6H-silicon carbide, started as P63mc / SevenNet-l3i5 (machine-learned potential) / relative energy E_rel (reference: R3m structure) -0.15 meV per atom